Calculated properties

Sn4Sr3Sb [I4/mcm] by r²SCAN => electron occupation of the 5s subshell per tin atom 1.6, E_F-referenced center of mass of the occupied Sn 5s partial DOS -6.87 eV, electron occupation of the 5p subshell per tin atom 3.0, electron occupation of the 5s subshell per antimony atom 1.8, E_F-referenced center of mass of the occupied Sb 5s partial DOS -8.24 eV, electron occupation of the 5p subshell per antimony atom 4.6